Computed values

When α-Ga2O3 (R-3c) with Zr on 6.25% of the Ga sites (2.6×10²¹ cm⁻³) (periodic array of neutral dopants, at the undoped r2SCAN lattice, no spin-orbit coupling) is calculated with TASK on r2SCAN geometries (remark: not checked against measurements; dopant states pin the Fermi level, so the carrier count is an estimate), the mean energy of the second-lowest Zr d level in the conduction band above the valence band edge is 6.53 eV, the lower band edge of the next-to-lowest Zr d level inside the conduction band, above EV is 6.40 eV, the upper edge of the second-lowest zirconium d level in the conduction band above the valence-band maximum is 6.75 eV, the occupation of the second-lowest conduction-band Zr d level is 0.0 % and the Zr projection of the second-lowest Zr d-like band in the CB is 74 %.